We ran rev-vdW-DF2 on a bilayer of H-WSTe (S-W-Te from the bottom) on MoSe2 midway between AbA BaB and AbA CbC stacking (stacking order: bottom → top, anions: uppercase, in-plane lattices: strained to match) (remark: not checked against measurements; sensitive to the choice of valence shells) and found that its energy relative to AbA BaB stacking is 19.67 meV per unit cell and its interlayer spacing d (between the facing atomic planes) is 3.190 Å.

When a bilayer of WSSe (Se-W-S from the bottom) on MoSSe (Se-Mo-S from the bottom) in AbA AcA stacking (sites lettered from the bottom, anions in capitals, strained to a common lattice) is calculated with DFT-LDA (remark: not checked against measurements), the energy relative to AbA BaB stacking is 72.43 meV per unit cell, the interlayer spacing d (between the facing atomic planes) is 3.670 Å and the out-of-plane potential difference (top minus bottom, in vacuum) is -1339.3 mV.

When the WSSe/WSe2 heterobilayer with AbA CbC stacking (top layer S-W-Se from the bottom up) (stacking order: bottom → top, anions: uppercase, in-plane lattices: strained to match) is calculated with HSE06-D3(BJ) on r²SCAN+rVV10 geometries (remark: not checked against measurements; sensitive to the layer spacing, which this method didn't relax), the energy relative to AbA BaB stacking is 24.18 meV per unit cell.

When a bilayer of MoSSe (S-Mo-Se from the bottom) on MoSSe (Se-Mo-S from the bottom) in AbA CbC stacking (stacking listed bottom to top, anions in uppercase) is calculated with DFT-LDA (remark: not checked against measurements), the energy relative to AbA BaB stacking is 14.84 meV per unit cell, the interlayer spacing d (between the facing atomic planes) is 2.884 Å, the wavenumber of the rigid-layer shear mode is 19.4 cm⁻¹ and the out-of-plane rigid-layer mode frequency is 29.4 cm⁻¹.